Calculated properties

When CrCo14Ni (space group P4/mmm) is calculated with DFT (r2SCAN), the mean Bader charge on chromium atoms is 0.71 e, the mean Bader charge on cobalt atoms is -0.04 e and the mean Bader charge on nickel atoms is -0.17 e.
When CoSnTb (space group Pnma) is calculated with DFT (r2SCAN), the total magnetization excluding 4f moments is 0.00 μB per formula unit.
We ran DFT (r2SCAN) on GePdSn2Sr (space group I4mm) and found that its imaginary part of the interband dielectric function at 0.5 eV is 72, its imaginary part of the interband dielectric function at 0.75 eV is 48, its imaginary part of the interband dielectric function at 1 eV is 35, its imaginary part of the interband dielectric function at 1.25 eV is 17, its imaginary part of the interband dielectric function at 1.5 eV is 15 and its imaginary part of the interband dielectric function at 2 eV is 23.
When Au3Ba6F (space group Cmc2_1) is calculated with DFT (r2SCAN), the electric field gradient V_zz at F is 0.45 ×10²¹ V/m² and the EFG asymmetry parameter η at the F site is 0.47.